Crystal	Symmetry	System	Method	Remark	Result	experiment
Na3Tl	I4/mmm	-	DFT-r2SCAN	-	average volume per atom 29.1 A^3/atom	-
Ni3Sn4	C2/m	-	r2SCAN, for the best-conducting or the mean polarisation	above a zero of ε1 at 2.58 eV that is too damped to count	lowest plasmon resonance energy (max-conductivity or avg. polarization) 15.33 eV	-
ZrCu4Ag	F-43m	(100) surface	DFT-PBEsol	-	surface formation energy 1.87 J/m²	-
AlCZr3	Cmcm	-	DFT-r2SCAN	-	bulk modulus B 134 GPa	-
Mo3Nb4W2	P-3m1	-	DFT-r2SCAN	-	average volume per atom 16.6 A^3/atom	-
Ag7Rh	Fm-3m	-	DFT-r2SCAN	-	magnetization M 0.00 μ_B/atom	-
Ca2FeNbO6	P2_1/c	-	Boltzmann equation in the hybrid HSE06	-	coherence (tunnelling) conductivity normalised to total κL at 300 K (HSE06 + BTE) 16.71 %; mode-averaged relative phonon linewidth ⟨Γ/ω⟩ (HSE06 + BTE, 300 K) 2.76 %	-
Cu2OZr3	P4_132	-	r2SCAN+rVV10	the magnetic order is undecided	magnetization M 0.07 μ_B/atom	-
Zn4Si2O7(OH)2·H2O (110) surface	Imm2	-	DFT-r2SCAN	-	surface formation energy 0.55 J/m²	-
NaInO2 (sodium indate)	R-3m	-	HSE06+D3	-	enthalpy of formation -1.80 eV per atom	-
ordered Mg0.5Hg0.5Se0.5S0.5	P3m1	-	r2SCAN+rVV10	-	enthalpy of formation -0.88 eV per atom	-
Mg2Pd3Sc3	P6_3/mcm	-	DFT-r2SCAN	-	enthalpy of formation -0.70 eV per atom	-
Ga2BiAs	P-4m2	(113) surface	r2SCAN+rVV10	-	surface formation energy 0.60 J/m²	-
As4Ga2MgSn	I-42m	-	HSEsol	-	average volume per atom 24.6 A^3/atom	-
hcp gadolinium metal (20-23) surface	-	-	DFT-r2SCAN	-	electron work function 3.21 eV	Gd (hcp, P63/mmc): work function 3.1 eV
Li2SiSrTe4	I-42m	-	derived from AMSET without the carriers' screening of phonons (r2SCAN's bands fitted to HSE06's, with spin-orbit coupling), and from the phonons' Boltzmann equation (r2SCAN+rVV10)	-	p-type zT_max at 600 K with κ_lat extrapolated from 300 K 0.232	-